formula	symmetry	case	theory	remark	result
the reaction HCOOH* → HCOO* + H* on Mo(321) precovered with 1.2 PhEt per nm²	-	1.67 nm² cell, PhEt: ethylbenzene	optB88-vdW//rev-vdW-DF2	the same calculation in rev-vdW-DF2 missed its lab check on clean surfaces' barriers	intrinsic activation energy of the surface step, from the adsorbed reactant 0.48 eV; reverse activation energy relative to the separately adsorbed products 1.95 eV
GaN (gallium(III) nitride)	-	As–Li complex (As(N)–Liᵢ), most stable geometry for each charge state	HSE06	the pair may not be bound; not checked against measurements	(+2/+1) level relative to the valence band maximum 0.06 eV; pressure dependence of the (+2/+1) level above E_V, d(E_T − E_V)/dP -3 meV/GPa; linear pressure coefficient of E_CBM − ε(+2/+1) 41 meV/GPa
interstitial Hf in amorphous W₃₆Si₁₄N₅₀	-	seeded in the largest open-volume sites and relaxed, site-averaged	RPBE on r²SCAN geometries	not checked against measurements; a learned potential made the glass; an estimate, as the glass settled further at some sites	solution energy relative to bulk Hf -2.08 eV
bixbyite indium sesquioxide	-	N–Zn complex (N(O)–Zn(In)), most stable geometry for each charge state	r²SCAN	not checked against measurements	lowest principal value of the defect elastic dipole, q = +4, Fermi energy at the valence-band maximum (expansion positive) 14.2 eV; elastic dipole P_mid (intermediate eigenvalue, positive for outward expansion of the crystal), charge +4, E_F = VBM 17.4 eV; highest principal component of the elastic dipole tensor, P_max (charge state +4, Fermi level at the valence band maximum, positive for expansion of the host) 20.6 eV
amorphous oxide of Ga and Zn in the atomic ratio 1:2	-	Zn atom (with a share of the trapped electrons; neighbours O at 1.88 and 1.99 Å; nearest metal Zn at 2.40 Å; 1.77 Å from the defect) at an O vacancy holding one H (charge -1; as H on metal; the missing O was bonded to 1 Ga and 3 Zn; nearest metals Zn at 1.8 Å, Zn at 1.9 Å, Zn at 1.9 Å, Ga at 2.3 Å and Zn at 3.2 Å)	LAK on r²SCAN geometries	such values missed their lab check; a learned potential made the glass; metals trap two of the electrons, and in HSE06 such forms are almost never as stable as charge +1	⁶⁷Zn NQCC (C_Q) 40.0 MHz; quadrupolar asymmetry parameter η_Q 0.35
antipolar o-HfO₂ (Pbca) with 6.25% of cation sites occupied by Y and 6.25% by Nb	-	on a (001) polar-phase template at +2% epitaxial strain, in its own energetically favored orientation, one Hf₂₈Y₂Nb₂O₆₄ quasirandom configuration	r²SCAN	not checked against measurements	calculated VBM–CBM gap (counting any defect levels) 3.46 eV
antimony at the Σ3 (111)[11̄0] symmetric tilt grain boundary in fcc copper	-	0.66 nm² per solute atom	PBEsol	the same calculation in r2SCAN missed its lab check	solute segregation energy to the lowest-energy site from a substitutional site in bulk Cu (negative if bound) 0.00 eV
InP (indium(III) phosphide)	-	Au-for-In substitution, charge +1, spin 3/2, about Td symmetry, nucleus: In with 4 P at 2.55 to 2.59 Å, 4.14 Å from the atom with the most spin, mean of 12 alike	PBEsol on HSE06 geometries	the ground state is unsure; a mean over unlike nuclei or directions; not a gapped ground state in this method	spin density integrated over the atom's Voronoi cell 0.015 electrons
dissociation of adsorbed SiCl₂OCH(CH₃)₂ into adsorbed CH₃CH(CH₃)O and SiCl₂ on Si/Ti-terminated C54-TiSi₂(131) (axis setting a < b < c)	-	-	harmonic transition-state theory on optB88-vdW//rev-vdW-DF2	the same calculation in rev-vdW-DF2 missed its lab check on barriers; the saddle has no imaginary mode on a rigid slab; the barrier may be too low, as DFT didn't follow the whole path	log10(k_f/s⁻¹) at 200 °C 7.2; log10(k_f/s⁻¹) at 300 °C 8.2; log10(k_f/s⁻¹) at 400 °C 8.9; log₁₀(k_−1/s⁻¹), reverse step, per site with θ = 1 for each reacting adsorbate, T = 300 °C 2.8
alpha-Al2O3	R-3c	interstitial Cu, net spin 0 μB at charge +1 and 1 μB at charge 0	HISS	one charge is never the lowest (negative U); from an extrapolated curve; such values missed their lab check	ΔE_rel at q = 0, initial geometry q = +1 2.24 eV; mean number of phonons emitted (Huang–Rhys factor) on relaxing in charge state 0 from the charge +1 geometry 43
amorphous SiO₂ slab bearing 4.1 OH per square nanometer of surface	-	band of the symmetric Si-Cl stretch of Cl bonded to Si (one mode per cell) at the reacting site before the step O-SiHCl2* + H2O → O-SiHCl(OH)* + HCl (earlier: SiHCl3 binds at O-H and loses Cl as HCl), in-plane cell area of 1.5 nm²	rev-vdW-DF2	such values missed their lab check in r2SCAN+rVV10; one small patch, and a learned potential made the glass; less sure, as it couples to atoms that were held	harmonic wavenumber 483 cm-1
amorphous oxide of Ga and Zn in the atomic ratio 1:1	-	O atom (bonded to 1 Ga and 2 Zn; 2.99 Å from the defect) at interstitial H (charge -1; as a hydroxyl; nearest metals Ga at 2.3 Å, Zn at 2.4 Å, Zn at 2.6 Å, Zn at 2.7 Å and Zn at 2.9 Å)	r²SCAN	such values missed their lab check; a learned potential made the glass; metals trap two of the electrons; the sign means little, as η is near 1	¹⁷O quadrupole coupling constant (C_Q) -4.18 MHz; quadrupolar asymmetry parameter η_Q 0.96
La₂O₃(0001) (hexagonal, hydroxylated, 10.0 OH/nm²)	-	band of the Mo-O stretch of O bonded to three La and Mo (mixed with the symmetric La-O stretch of O bonded to three La and Mo; one mode per cell) at the reacting site after the step O-H* + MoO2Cl2 → O-MoO2Cl* + HCl, in-plane cell area of 1.2 nm²	r²SCAN+rVV10	not checked against measurements; one of several forms of this termination; the product may have lower forms	IR intensity per cell with the field normal to the surface 87 km/mol
otherwise clean AlN(10-10)	-	reaction H2O(g) + C2H5* → OH* + C2H6(g) (exchange with a surface group; the molecule's H atom bonds to the surface group's C atom, and the rest of the molecule stays on the surface) at a surface Al atom, a neighbouring N bears H, 1.23 nm² cell	rev-vdW-DF2//r²SCAN+rVV10	not checked against measurements	energy change on going from the separated reactants to the separated products -1.28 eV
Si(111), with one H on each top Si atom	-	etch step (*Si)GeH2Cl + H(g) → *Si• + GeH3Cl(g) (H• breaking the last Ge-Si back bond, from the Ge side), 1.15 nm² cell	r²SCAN+rVV10	this method missed its lab check on barriers; for an etchant aimed at that atom, though a free one may go elsewhere; no saddle was found; semilocal DFT tends to lower or remove radicals' barriers	reaction barrier relative to the initial structure of the pathway 0.00 eV; ΔE_overall (maximum of later-state minus earlier-state energy, incl. desorption) 0.24 eV
monoclinic HfO2(001) on amorphous SiO2	-	O atom (bonded to 1 H at 0.98 Å, 1 Si at 1.67 Å and 1 Hf at 2.39 Å; bonded to the added H; 0.8 Å into the amorphous SiO2 from the interface) at interstitial H (charge +1; 1.7 Å into the amorphous SiO2 from the interface) in a stack	r²SCAN ΔSCF on HSE06 geometries	atoms' shifts narrowly missed their lab check; one small model of the interface	O 1s core-level shift relative to the same atom in the defect-free structure 3.16 eV
hexagonal wurtzite CdS (P6₃mc) containing 5.5×10²⁰ In per cm³ on Cd sites, 2.78% of them	-	periodic doping, neutral charge state, lattice vectors held at pristine r2SCAN+rVV10 values, SOC off	HSE06 on r²SCAN geometries	this method missed its lab check	optical band gap widening of the undoped host with the same number of electrons in the rigid-band model 1.106 eV; electron optical mass (pristine host, rigid-band model, same carrier concentration) 0.358 m0; unscreened intraband plasma energy ħω_p of the dopant-free host with the Fermi level rigidly shifted to the same electron density 1.46 eV
β-silicon nitride	-	Os-for-Si substitution, charge -1, spin 1/2, about Cs symmetry, nucleus: Os with 5 N at 1.89 to 2.46 Å, part of the defect and with the most spin	r²SCAN on HSE06 geometries	transition-metal guests' couplings missed their lab check; the orbital term is left out, and may be large; the isotropic part lacks core polarization; in a test radical the isotropic part was over 25% off the all-electron value	dipolar hyperfine coupling constant T of ¹⁸⁹Os (A_∥ = A_iso + 2T) 74.3 MHz
amorphous oxide of In and Ga in the atomic ratio 1:5	-	O atom (neighbours Ga at 1.86 Å (which has 4 O), Ga at 1.98 Å (5 O), In at 2.17 Å (6 O); 2.86 Å from the defect) at an O vacancy with one H 3.0 Å away (charge 0; as H on metal; the missing O was bonded to 3 Ga; the metals nearest to the vacant site are Ga at 1.6 Å, Ga at 1.8 Å, Ga at 2.2 Å, Ga at 3.5 Å and Ga at 3.5 Å)	HSE06 on r²SCAN geometries	not checked against measurements; a learned potential made the glass; this form is never the stable one in HSE06	¹⁷O isotropic hyperfine coupling constant -59.0 MHz; principal value of A(¹⁷O) with the smallest magnitude -40.0 MHz; ¹⁷O hyperfine principal value (intermediate in magnitude) -41.0 MHz; ¹⁷O hyperfine coupling A_zz (largest-magnitude principal value) -97.0 MHz
amorphous oxide of In and Ga in the atomic ratio 2:1	-	O atom (bonded to 2 In and 1 Ga; 2.50 Å from the defect) at an O vacancy (charge +2; the missing O was bonded to 4 In; nearest metals In at 2.2 Å, In at 2.3 Å, In at 2.3 Å, In at 2.5 Å and In at 3.6 Å)	r²SCAN	such values missed their lab check; a learned potential made the glass	¹⁷O quadrupole coupling constant (C_Q) 4.66 MHz; quadrupolar asymmetry parameter η_Q 0.63
monoclinic zirconium oxide	P2₁/c, monoclinic	Pd-for-Zr substitution, total magnetic moment 1 μB for q = -1 and 0 μB for q = -2, metastable configuration at q = -2	HSE06	a lower electronic state was found; the host also self-traps holes; such energies were too low in their lab check	vertical photoluminescence energy for hole capture at charge -2 2.12 eV; E_opt (vertical), hole photoionization to the valence band from charge -1 4.21 eV
Sb-doped MgZnO₂ (Pmc2₁) with 3.12% of the Mg sites replaced by Sb (6.6×10²⁰ cm⁻³)	-	atomically ordered alloy, neutral dopants on a regular lattice, r2SCAN cell of the dopant-free crystal, SOC off	r²SCAN	the same calculation in HSE06 missed its lab check	optical mass for E ∥ a in the rigid-band model of the undoped crystal at matched electron density 0.429 m0; optical (conductivity) effective mass of electrons in the b direction (undoped host, RBA, same carrier density) 0.448 m0; c-axis optical effective mass of the undoped host at the same electron density in the rigid-band approximation 0.439 m0
CO₂ adsorption complex on an isolated two-dimensional WS₂ single layer	-	intact molecule, surface coverage 0.72 nm^-2	r²SCAN+rVV10	-	E_def,surf 0.00 eV; adsorbate deformation energy 0.00 eV; E_int between the deformed adsorbate and surface -0.18 eV; ΔE_c,nl on adsorption (nonlocal dispersion term) -0.12 eV; adsorption ΔZPE 0.01 eV; highest harmonic vibrational frequency of the adsorbate 2403 cm-1
CaF₂ (calcium fluoride)	Fm3̄m, cubic	interstitial Ge (Geᵢ) diffusion, path: the lowest for long-range travel, charge +2	HSE06	depends on the cell's size; not checked against measurements	migration barrier E_m 1.91 eV; volume of migration, defined as +∂E_m/∂p 18.2 Å3; lowest slope of migration energy vs. tensile biaxial strain in the (001) plane among hop orientations -178 meV/%; dE_m/dε for in-plane biaxial strain, (001) plane (ε > 0 in tension, max. over orientations) -104 meV/%; (∂E_m/∂ε)_min over orientations, uniaxial stress along [110], tension positive -111 meV/%; (∂E_m/∂ε)_max over orientations, uniaxial stress along [110], tension positive 57 meV/%